Simulation summary

According to r2SCAN meta-GGA, a-In-Zn-O (In:Zn = 1:2) containing an H_i defect (charge +1, as a hydroxyl whose O is bonded to Zn at 2.02 Å, In at 2.16 Å, In at 2.34 Å, with the next O 1.58 Å from H) (remark: a learned potential made the glass; this method's wavenumbers just missed their lab check) has a calculated harmonic O-H stretch frequency of 2815 1/cm, an oxygen–hydrogen bond length of 1.010 Å and a net atomic charge of H from Bader analysis of 0.62 e. According to r2SCAN meta-GGA, interstitial H in amorphous In-Ga-Zn oxide (In:Ga:Zn = 2:2:1) (charge +1, as a hydroxyl whose O is bonded to Zn at 2.00 Å, In at 2.18 Å, with the next O 2.04 Å from H) (remark: a learned potential made the glass; this method's wavenumbers just missed their lab check) has a calculated harmonic O-H stretch frequency of 3542 1/cm, an oxygen–hydrogen bond length of 0.976 Å and a net atomic charge of H from Bader analysis of 0.60 e. According to r2SCAN meta-GGA, a-In-Ga-O (In:Ga = 1:1) containing an H_i defect (charge +1, as a hydroxyl whose O is bonded to Ga at 1.87 Å, Ga at 1.88 Å, with the next O 1.57 Å from H) (remark: a learned potential made the glass; this method's wavenumbers just missed their lab check) has a calculated harmonic O-H stretch frequency of 2770 1/cm, an oxygen–hydrogen bond length of 1.014 Å and a net atomic charge of H from Bader analysis of 0.64 e. According to r2SCAN meta-GGA, interstitial H in amorphous InGaZnO4 of low density (5.53 g/cm³) (charge -1, as a hydroxyl whose O is bonded to Ga at 1.93 Å, In at 2.22 Å, with the next O 2.03 Å from H) (remark: a learned potential made the glass; this method's wavenumbers just missed their lab check) has a calculated harmonic O-H stretch frequency of 3573 1/cm, an oxygen–hydrogen bond length of 0.974 Å and a net atomic charge of H from Bader analysis of 0.60 e. According to r2SCAN meta-GGA, a-Ga-Zn-O (Ga:Zn = 1:2) containing an H_i defect (charge +1, as a hydroxyl whose O is bonded to Ga at 1.90 Å, Ga at 2.24 Å, Zn at 2.28 Å, with the next O 1.85 Å from H) (remark: a learned potential made the glass; this method's wavenumbers just missed their lab check) has a calculated harmonic O-H stretch frequency of 3436 1/cm, an oxygen–hydrogen bond length of 0.979 Å and a net atomic charge of H from Bader analysis of 0.60 e. According to r2SCAN meta-GGA, a-Ga-Zn-O (Ga:Zn = 1:1) containing an H_i defect (charge +1, as a hydroxyl whose O is bonded to Ga at 1.88 Å, Zn at 1.94 Å, with the next O 1.77 Å from H) (remark: a learned potential made the glass; this method's wavenumbers just missed their lab check) has a calculated harmonic O-H stretch frequency of 3360 1/cm, an oxygen–hydrogen bond length of 0.981 Å and a net atomic charge of H from Bader analysis of 0.61 e. According to r2SCAN meta-GGA, hydrogen interstitial (H_i) in a-In-Ga-Zn-O with In:Ga:Zn = 1:2:1 (charge -1, as a hydroxyl whose O is bonded to Zn at 1.91 Å, Ga at 2.02 Å, with the next O 2.48 Å from H) (remark: a learned potential made the glass; this method's wavenumbers just missed their lab check) has a calculated harmonic O-H stretch frequency of 3724 1/cm, an oxygen–hydrogen bond length of 0.967 Å and a net atomic charge of H from Bader analysis of 0.54 e. At the r2SCAN meta-GGA level, a-In-Ga-O (In:Ga = 2:1) containing an H_i defect (charge +1, as a hydroxyl whose O is bonded to In at 2.13 Å, In at 2.14 Å, with the next O 1.99 Å from H) (remark: a learned potential made the glass; this method's wavenumbers just missed their lab check) shows a calculated harmonic O-H stretch frequency of 3520 1/cm, an oxygen–hydrogen bond length of 0.977 Å and a net atomic charge of H from Bader analysis of 0.61 e.